DFT results

With HSE06-D3(BJ)//r²SCAN+rVV10, we obtain for the reaction SnCl4(g) + H* → SnCl3* + HCl(g) (exchange with a surface group; the two bonds swap partners) at a surface Si atom that is rebonded to a step on stepped Si(001)-2x1:H surface, SB steps, rebonded edge structure (4.73 nm² cell) (remark: not checked against measurements) a binding energy before reaction (negative if bound) of -0.61 eV and an energy of the separated products relative to the separated reactants of -0.65 eV.
Calculations on the etch step (*CH2)(*O)2SiF + H(g) → (*O)2SiF• + *CH3 (H• breaking the Si-C back bond, from the C side; CH2 in place of one of the site's O neighbours) on α-cristobalite SiO2(101) with 4.9 single silanols per nm² (1.63 nm² cell) with RPBE//r²SCAN+rVV10 (remark: not checked against measurements) yield an initial-state adsorption energy E$_{ads}$ (negative values indicate binding) of 0.09 eV.
Calculations on the reaction Si2H6(g) → Si2H5* + H* (dissociative adsorption) at two bonded surface atoms (bare Ge and bare Ge) on Si(110) surface with its remaining dangling bonds terminated by H (1.25 nm² cell) with HSE06-D3(BJ)//r²SCAN+rVV10 with a ωB97M-V cluster correction (remark: not checked against measurements) yield a binding energy before reaction (negative if bound) of -0.50 eV and a reaction energy relative to the separated reactants of -1.92 eV.
Calculations on the reaction N-H* + SiMe3(NC4H8) → N-SiMe3* + pyrrolidine (first ligand exchange) on β-Si$_3$N$_4$ (0001) surface with NH$_2$ and NH densities of 6.0 and 6.0 nm⁻², respectively (1.50 nm² cell) with rev-vdW-DF2//r²SCAN+rVV10 (remark: not checked against measurements) yield a binding energy before reaction (negative if bound) of -0.56 eV, an energy of the separated products relative to the separated reactants of -0.24 eV, an E(adsorbed products) − E(separated reactants), before desorption of -0.59 eV and a ΔE$_{des}$ of the gaseous product of 0.35 eV.